Calculated properties

formula; symmetry; case; functional; remark; result
LiNaClBr; R3m; +3% biaxial strain in the (0001) plane; DFT-PBE; -; "strain energy 5.577 meV/atom; average in-plane normal stress (+ tensile, − compressive) 1.287 GPa"
β-germanium(IV) nitride; #176; uniaxial [0001] strain of -0.8%; DFT-PBE; -; "strain energy 0.897 meV/atom; uniaxial stress (tension positive) -2.879 GPa"
CsB₂C₆; #38; uniaxial [010] strain of -0.8%; DFT-PBE; doubtful; strain energy 1.007 meV/atom
In2S3; R-3m; -0.75% biaxial strain in the (0001) plane; PET-OMat-S+D3(BJ) (machine-learned potential); -; "strain energy 1.091 meV/atom; average in-plane normal stress (+ tensile, − compressive) -1.068 GPa"
silver zinc germanide (Ag₃Zn₃Ge₂); #25; +2.4% (001) biaxial strain, out-of-plane dimension fixed; DFT-PBE; doubtful; strain energy 8.941 meV/atom
In2NSb; Cm; -2.4% uniaxial strain along [100]; DFT-PBE; -; "strain energy 3.657 meV/atom; uniaxial stress (tension positive) -1.927 GPa"
Nb₄AsP₃; #25; uniaxial [010] strain of +0.75%; SevenNet-l3i5 (machine-learned potential); -; "strain energy 0.577 meV/atom; uniaxial stress (tension positive) 1.469 GPa"
monoclinic hafnium dioxide; #14; uniaxial [010] strain of +1%; DFT-PBE; -; "strain energy 0.918 meV/atom; uniaxial stress (tension positive) 2.600 GPa"
Pb₂SiC; #25; uniaxial [001] strain of -3.6%; rev-vdW-DF2; doubtful; strain energy 3.396 meV/atom
tungsten molybdenum sulfide (WMoS₄); #187; +1.5% (0001) biaxial strain; optB88-vdW; -; "strain energy 6.832 meV/atom; average in-plane normal stress (+ tensile, − compressive) 3.837 GPa"
scandium gallium zinc oxide (ScGaZnO₄); #160; uniaxial [112̄0] strain of -1.5%; PET-OMat-S (machine-learned potential); -; "strain energy 1.459 meV/atom; uniaxial stress (tension positive) -2.702 GPa"
lithium zinc tin sulfide (Li₂ZnSnS₄); #121; uniaxial [100] strain of +1.5%, laterally clamped; PET-OMAD-S (machine-learned potential); -; "strain energy 0.926 meV/atom; uniaxial stress (tension positive) 0.953 GPa"